First-principles data

CuAu-ordered Ga₂SbAs, +1.6% (100) biaxial strain, out-of-plane dimension fixed by optB88-vdW (remark: without LO-TO splitting) → highest-frequency Γ mode without LO–TO splitting 227 cm-1
VGaY₂O₇ (Cm) by DFT-PBEsol → E_form -2.91 eV per atom
ZrNbSi₂O₈ (Amm2), under an applied pressure of 1.5 GPa by revPBE (remark: doubtful) → density of states N(E) averaged over approximately E_F ± 0.4 eV 0.322 states/eV per atom
cubic perovskite NbSrO₃ (Pm-3m) by DFT-PBE → density ρ 5.664 g/cm³, mean nearest-neighbour distance 2.199 Å, a 4.061 Å, ⟨d_NN⟩ (Nb site, 6-fold coordination) 2.031 Å; vs expt.: a = 4.023 Å (cubic perovskite)